First-principles data

CrNiO3 (R-3, rhombohedral) was studied in r2SCAN meta-GGA (remark: the magnetic order is undecided), where its highest magnetic moment on any atom equals 1.70 Bohr magnetons and its volume magnetization μ_0M equals 0.00 T.

Within r2SCAN+rVV10, AlMgPO (Pna2_1, orthorhombic) is found to have a volume of 15.7 Å³ per atom.

CrSi3 (Fmmm, orthorhombic) was studied in r2SCAN meta-GGA, where its volume equals 13.0 Å³ per atom.

D03 trimanganese silicide was studied in the RPA on formation and cohesion (on r2SCAN's orbitals), where its atomisation energy per atom within the random phase approximation (RPA) equals 3.25 eV/atom.

AlGeBi (P1, triclinic) was studied in r2SCAN+rVV10, where its volume equals 25.4 Å³ per atom.

Within r2SCAN+U, Hf2NiO5 (Cmcm, orthorhombic) is found to have a heat of formation of -3.13 eV/atom.

Zr3MnN5 (P2/m, monoclinic) was studied in r2SCAN meta-GGA, where its E_compound − E_competing phases equals 35 meV/atom.

TiO4C (P-1, triclinic) was studied in r2SCAN+rVV10, where its volumetric mass density equals 2.58 g/cm^3, its E_compound − E_competing phases equals 35 meV/atom and its E_coh equals 6.35 eV/atom.